Crystal	Symmetry	Theory	Atomic volume [Å3/atom]
LiCaCuSiS4	P31	DFT (r2SCAN)	20